Compound	Space group	System	Theory	Remark	Result
ordered PbGe0.5Si0.5Te4	C2/m	-	optB86b-vdW	-	density of states N(E) averaged over approximately E_F ± 0.4 eV 0.353 states/eV per atom
Ta2WV2	R-3m	on the lattice of V2WMo2	vdW-DF-cx	-	density of states N(E) averaged over approximately E_F ± 0.2 eV 1.173 states/eV per atom
Rb2Pt3Te4	Fmmm	-	PET-MAD-S 1.6 (machine-learned potential)	-	lowest optical phonon frequency at Γ (imaginary shown as negative) 32.13 cm-1
Al3RhS6	R-3	+1.6% uniaxial strain along [0001]	hybrid DFT (HSE06)	-	calculated band gap 2.0 eV
LiNaCsF3	I4mm	-	r2SCAN+D3(BJ)-ATM	-	volume 15 Å³/atom
B3Sb2P	Cmc21	-	DFT (r2SCAN)	-	direction-averaged optical dielectric constant 10.50; zero-frequency electronic refractive index (directional average) 3.240
AlCo4Nb	F-43m	+1.5% uniaxial strain along [001], other dimensions held	hybrid DFT (HSE06)	-	calculated band gap 0.0 eV
ordered MgS0.2Se0.2Te0.6	R3m	+1.6% uniaxial strain along [0001], other dimensions held	DFT (PBEsol)	-	calculated smallest valence-to-conduction band gap at the same k-point 1.507 eV
AlPd3Pt4	I4/mmm	-	AM05	-	ΔE_f -0.4 eV/atom
Ti2MgO4 spinel	Fd-3m	-1% uniaxial strain along [001]	PET-MAD-S 1.6 (machine-learned potential)	-	lowest optical phonon frequency at Γ (imaginary shown as negative) 143.0 cm-1
zirconium diselenide	I-42d	-	DFT (PBEsol)	-	lowest optical phonon frequency at Γ (imaginary shown as negative) 47.57 cm-1
Ta4CuGa	I422	-	MACE-MPA-0 (machine-learned potential)	-	volume 17 Å³/atom
HgCs2S2	I4/mmm	-	DFT (r2SCAN)	-	volume 44 Å³/atom
In2GaAsBi2	I-4m2	on the lattice of In2GaAsSb2	DFT (LDA)	without LO-TO splitting	maximum zone-center phonon frequency (no LO-TO splitting) 221 cm-1
AuY2LiO2Te2	P-4m2	-	MACE-MPA-0 (machine-learned potential)	-	volume 20 Å³/atom
Ag2CuSbTe4	Cmmm	-	DFT (PBEsol)	-	volume 24 Å³/atom
ScK2SbTe2S2	P2/m	-	SevenNet-0+D3(BJ) (machine-learned potential)	-	volume 29 Å³/atom
kesterite SnZnAg2Te4	-	-	DFT (PBEsol)	-	volume 31 Å³/atom
Zn2YSi	Amm2	on the lattice of YZn2Ga	DFT (r2SCAN)	-	density of states N(E) averaged over approximately E_F ± 0.2 eV 0.287 states/eV per atom
Zr2PbBaO6	Imm2	-	HSE12	-	calculated band gap 5.2 eV
Ca4TaNbN6	C2	-	DFT (r2SCAN)	-	calculated band gap 1.5 eV
ordered In0.4Ga0.2Al0.4As	I-4m2	-	PET-MAD-S 1.6 (machine-learned potential)	without LO-TO splitting	maximum zone-center phonon frequency (no LO-TO splitting) 375 cm-1
ordered Hf0.5Zr0.5S2	P-3m1	+0.75% biaxial strain in the (0001) plane	MACE-MPA-0+D3(BJ) (machine-learned potential)	-	energy difference ΔE with respect to the unstrained lattice 1.378 meV per atom; ⟨σ_∥⟩ (tension positive) 1.322 GPa
ruthenium monoboride	Immm	-	revTPSS	-	density of states N(E) averaged over approximately E_F ± 0.2 eV 0.292 states/eV per atom; ⟨v_F⟩ 6.405 10⁵ m/s; structural energy difference relative to the P-6m2 form 20.57 meV per atom